Calculated properties

## YRu3B2 (P6/mmm), neutral Ru vacancy, 36-atom cell, from the pure elements
DFT-PBEsol results
formation enthalpy: 2.7 eV

## Zr$_4$TiCN$_4$ (Immm), O$_\text{N}$ center (next to 2 Ti and 4 Zr), 25% O doping
TPSS results
density of states N(E) averaged over approximately E$_F$ ± 0.4 eV: 0.407 states/eV per atom